DFT results

trigonal TeAs2 (#164), at 0.5 GPa
functional: SCAN+rVV10
mean atomic volume: 23.9 Å^3/atom

hexagonal PtRh5 (#189)
functional: HSE06
mean atomic volume: 13.8 Å^3/atom

Nb5MoCo4 (P4/mmm)
functional: PET-OMat-S (machine-learned potential)
remark: doubtful: it relaxed to a cell whose proportions differ from the given one's by over 8%
mean atomic volume: 15.2 Å^3/atom

trigonal MoNb4Si3C8 (#156), -1.6% biaxial strain in the (0001) plane
functional: PBEsol
mean atomic volume: 12.1 Å^3/atom